ZnIn2Se4 [P3m1, trigonal], isolated sheet, 1L | r2SCAN+D3(BJ) (remark: doubtful) | WF 6.51 eV
Ba2SiO4 [P21/m, monoclinic], (0 1 0) slab, 8.5-Å-thick slab | r2SCAN+D4 | calculated lowest direct band-gap energy E_dir 4.066 eV
BaPtZn3 [I4mm], (100) surface, 4.4 Å film | DFT (r2SCAN) | calculated energy band gap 0.00 eV
YbVO4 [I41/amd], (110) surface, 4.9 Å film | DFT (r2SCAN) (remark: doubtful; 4f levels left out) | ionization potential (IP) 8.01 eV
L12 AuCu3, substitutional iron on the copper site, sublattice concentration 1/24 | hybrid DFT (HSE06) | substitution energy E_sub 0.43 eV
Pt2NiZn [I4/mmm, tetragonal] | hybrid DFT (HSE06) | electronic density of states near the Fermi level (within about 0.2 eV) 0.210 states/eV per atom | electron spin polarization in an energy window around E_F -2.64 % | max. atomic spin moment m_s 1.336 Bohr magnetons
KNbO3 [P4mm] | hybrid DFT (HSE06) | calculated max. energy gap near E_F 2.907 eV | calculated E_LUMO − E_HOMO 2.907 eV
BaMg6Zn4 [P-6m2, hexagonal], neutral vacant magnesium site (11-fold site), pure-element reservoirs, 33-atom supercell | DFT-PBEsol | ΔE_f 1.39 eV
Hf2ZrIn3 [Cmmm, orthorhombic], (0 1 0) slab, 19.7-Å-thick slab | DFT (r2SCAN) | nearest-neighbor distance averaged over all atoms 3.095 Å | slab thickness between the outermost nuclei 17.86 Å | minimum interatomic distance 3.062 Å
Pt2In3 [P-3m1, trigonal], substitutional iridium on the indium site (6-fold site), sublattice concentration 1/18 | DFT (LDA) | electronic density of states near the Fermi level (within about 0.4 eV) 0.358 states/eV per atom
YAuSi [P-6m2, hexagonal], (11-20) slab, 10.7-Å-thick slab | MS1 (remark: doubtful: it includes the strain energy of another functional's geometry) | E_surf 1.48 J/m²
tetrataenite (NiFe), substitutional rhenium on the nickel site, sublattice concentration 1/16 | DFT (r2SCAN) (remark: doubtful) | substitution energy E_sub 1.47 eV